First-principles data

formula	space group	case	functional	remark	result
Sc2IrCrO8	Cmmm	neutral O vacancy (next to 1 Cr and 2 Sc), 24-atom cell, from the pure elements	DFT (r2SCAN)	-	defect formation enthalpy ΔH_f 2.19 eV
Ta2Rh2In	-	(001) thin film, ≈8-Å-thick layer with the outermost Ta substituted by V, indices in the ordered crystal's lattice basis	rVV10	-	calculated bandgap 0.00 eV
Mg2Ir5CuB2	P4/mbm	Pt substituting for Ir (4-fold site), 1 in 20	optPBE-vdW	doubtful	near-Fermi-level density of states (DOS, window half-width ≈ 0.4 eV) 0.481 states/eV per atom
tetragonal Ti2TaSb	P42/mmc, No. 131	-	DFT (PBEsol)	-	near-Fermi-level density of states (DOS, window half-width ≈ 0.4 eV) 1.271 states/eV per atom
Sc3ZnAl3Si2	P-62m	(10-10) surface, 11.6 Å film	DFT (r2SCAN)	-	near-Fermi-level density of states (DOS, window half-width ≈ 0.2 eV) 0.337 states/eV per atom
tetragonal Fe2NiW	P4/mmm, No. 123	-	DFT (r2SCAN)	-	near-Fermi-level density of states (DOS, window half-width ≈ 0.4 eV) 0.648 states/eV per atom; maximum local spin moment 1.729 μB; mixing enthalpy with respect to Pm-3m Fe3W and Pm-3m Ni3W -87.24 meV per atom
antifluorite Na2Se	Fm-3m	neutral H interstitial, 24-atom cell	DFT (r2SCAN)	-	maximum displacement of a host atom from its unrelaxed position 0.069 angstrom
tetragonal Ta3Cd2	I4/mmm, No. 139	-	DFT (PBEsol)	-	cell volume per atom 18.7 Å³/atom
monoclinic IrAg2Zn5	C2/m, No. 12	-	HISS	-	near-Fermi-level density of states (DOS, window half-width ≈ 0.4 eV) 0.227 states/eV per atom
Sr2LaCu9	C2/m	neutral La-on-Sr antisite, 36-atom cell	DFT (PBEsol)	-	near-Fermi-level density of states (DOS, window half-width ≈ 0.4 eV) 0.546 states/eV per atom
Zr3Au2Zn4	-	(001) thin film, approximately 14 Å in thickness, {10-11}-oriented with respect to the parent hexagonal axes	HSE12s	-	near-Fermi-level density of states (DOS, window half-width ≈ 0.2 eV) 0.520 states/eV per atom
rhombohedral Zn5S2SeTe2	R3m, No. 160	neutral missing Te atom (site 2 of 2), 40-site supercell, all Δμ = 0 relative to the elemental phases	DFT (PBEsol)	-	defect formation enthalpy ΔH_f 2.70 eV